First-principles data

LiBi2NbO6 (lithium bismuth niobium oxide) in R3, #146, R3 chemical order, 67% hetero-pairs by PET-MAD-S 1.6 (machine-learned potential) (remark: doubtful: a label or description may not fit the structure that was computed) → ΔE relative to the R3 ordered structure (71% unlike pairs) 65.31 meV/atom